Crystal, System, Theory, Remark, Result
clean amorphous InGaZnO4 surface, "surface Zn atom (bonded to 3 O, and to C of the adsorbate; 1.7 Å below the adsorbate-free surface's top heavy atom) beside reacted MgCp2 (split into C5H5Mg (on O and Zn) and C5H5 (on In)), 0.86 nm⁻² coverage", HSE06 ΔSCF on r2SCAN+rVV10 geometries, "its lab check passed, but had no case like this; one small patch, and a learned potential made the glass; its calibration, in a metal, may not carry over; other products may be lower", "core-level Zn 2p3/2 binding energy (from the vacuum level of the adsorbate-free surface, calibrated to one measured line) 1027.61 eV"
"hydroxylated wurtzite ZnO(0001), with 5.6 bridging OH per nm²", "surface Zn atom (bonded to 3 O, and to C of the adsorbate; 1.0 Å below the adsorbate-free surface's top heavy atom) beside reacted InMe3 (split into C2H6In (on O) and CH3 (on Zn)), coverage 0.92 per nm²", r2SCAN ΔSCF on r2SCAN+rVV10 geometries, "its lab check passed, but had no case like this; the slab has an unscreened polarization field; the slab's own field lowers the top's lines by roughly 0.2 eV against the substrate's; its calibration, in a metal, may not carry over; other products may be lower", "core-level Zn 2p3/2 binding energy (from the vacuum level of the adsorbate-free surface, calibrated to one measured line) 1024.00 eV"
bare Rh(111) slab, "Zn atom (in CH3Zn; bonded to C, and to 3 Rh of the surface) of reacted ZnMe2 (split into CH3Zn (on Rh) and CH3 (on Rh)), 1.01 nm⁻² coverage", r2SCAN ΔSCF on r2SCAN+rVV10 geometries, "its lab check passed, but had no case like this; its calibration, in a metal, may not carry over; other products may be lower", "core-level Zn 2p3/2 binding energy (from the Fermi level, calibrated to one measured line) 1020.75 eV"
bare Ir(111), "Zn atom (bonded to 3 Ir of the surface) of the adsorbed product of the step ZnEt* → Zn* + Et* (earlier: ZnEt2 dissociates at its bond to Et), coverage 0.98 per nm²", RPBE ΔSCF on r2SCAN+rVV10 geometries, "its lab check passed, but had no case like this; its calibration, in a metal, may not carry over; the product may have lower forms", "core-level Zn 2p3/2 binding energy (from the Fermi level, calibrated to one measured line) 1021.11 eV"
bare Mo(110), "Zn atom (bonded to 4 Mo of the surface) of the adsorbed product of the step ZnEt* → Zn* + Et* (earlier: ZnEt2 dissociates at its bond to Et), coverage 0.89 per nm²", PBEsol ΔSCF on r2SCAN+rVV10 geometries, "its lab check passed, but had no case like this; its calibration, in a metal, may not carry over; the product may have lower forms", "core-level Zn 2p3/2 binding energy (from the Fermi level, calibrated to one measured line) 1021.15 eV"
"zinc-blende ZnS(110), with one H2S for each top Zn, a third of them split into SH and H", -, PBEsol ΔSCF on r2SCAN+rVV10 geometries, "its lab check passed, but had no case like this; the surface is metastable, as it has a lower form; its calibration, in a metal, may not carry over", "core-level Zn 2p3/2 binding energy (interior line, about 6 Å deep, from the vacuum level, calibrated to one measured line) 1026.46 eV"